Within r2SCAN, MgGaSn in #2 is found to have a Ga 4s partial density of states at the Fermi level per eV per Ga atom of 0.088, a Ga 4p partial density of states at the Fermi level per eV per Ga atom of 0.30, a Sn 5s partial density of states at the Fermi level per eV per Sn atom of 0.082 and a Sn 5p partial density of states at the Fermi level per eV per Sn atom of 0.35. Cs2Hg3CdF12 in #166 was studied in r2SCAN, where its average Bader charge of Cs equals 0.95 e, its average Bader charge of Hg equals 1.51 e, its average Bader charge of Cd equals 1.55 e and its average Bader charge of F equals -0.67 e.